First-principles data

Al3 Si1 Y2 (space group Pmm2) by DFT-r2SCAN → interband ε2 (3 eV) 14, interband ε2 (5 eV) 7.8
Pd2 Zn1 Zr1 (space group Pmmn) by DFT-r2SCAN → interband ε2 (3 eV) 15, interband ε2 (5 eV) 12
Ca2Mg3Ga4 (space group Cmce) by DFT-r2SCAN → interband ε2 (0.5 eV) 83, interband ε2 (0.75 eV) 62, interband ε2 (1 eV) 55, interband ε2 (1.25 eV) 41, interband ε2 (1.5 eV) 34, interband ε2 (2 eV) 22
Sc6Zn5Ga (space group Cmmm) by DFT-r2SCAN → interband ε2 (3 eV) 13, interband ε2 (5 eV) 7.8
MnNi3Ge2 (space group P63/mmc) by DFT-r2SCAN → interband ε2 (3 eV) 13, interband ε2 (5 eV) 10
Cu1 Ge1 Si2 Sr2 (space group Fmmm) by DFT-r2SCAN → interband ε2 (0.5 eV) 13, interband ε2 (0.75 eV) 14, interband ε2 (1 eV) 17, interband ε2 (1.25 eV) 8.5, interband ε2 (1.5 eV) 9.6, interband ε2 (2 eV) 14
Cu1 In2 Rh3 (space group P4/mmm) by DFT-r2SCAN → interband ε2 (0.5 eV) 54, interband ε2 (0.75 eV) 39, interband ε2 (1 eV) 24, interband ε2 (1.25 eV) 22, interband ε2 (1.5 eV) 23, interband ε2 (2 eV) 20
hexagonal Ti₆Sn₅ by DFT-r2SCAN → interband ε2 (3 eV) 15, interband ε2 (5 eV) 14
Nb5 Zr1 (space group Cmmm) by DFT-r2SCAN → interband ε2 (0.5 eV) 121, interband ε2 (0.75 eV) 60, interband ε2 (1 eV) 31, interband ε2 (1.25 eV) 22, interband ε2 (1.5 eV) 18, interband ε2 (2 eV) 14
LuGe2 (space group Cmcm) by DFT-r2SCAN → interband ε2 (3 eV) 12, interband ε2 (5 eV) 11
Ba5 Rh2 Zn5 (space group C2/m) by DFT-r2SCAN → interband ε2 (3 eV) 8.1, interband ε2 (5 eV) 3.4
TaPd5Al4 (space group P4/mmm) by DFT-r2SCAN → interband ε2 (3 eV) 7.5, interband ε2 (5 eV) 7.1
Nb1 Ni2 Zn1 (space group P4/mmm) by DFT-r2SCAN → interband ε2 (3 eV) 14, interband ε2 (5 eV) 10
RhIrGe2 (space group Pmn21) by DFT-r2SCAN → interband ε2 (0.5 eV) 17, interband ε2 (0.75 eV) 11, interband ε2 (1 eV) 9.4, interband ε2 (1.25 eV) 9.4, interband ε2 (1.5 eV) 11, interband ε2 (2 eV) 17
Al1 Ir1 Mg1 Pd1 (space group F-43m) by DFT-r2SCAN → interband ε2 (3 eV) 9.4, interband ε2 (5 eV) 6.2
N1 Ta2 Zr1 (space group P4/nmm) by DFT-r2SCAN → interband ε2 (3 eV) 10, interband ε2 (5 eV) 9.2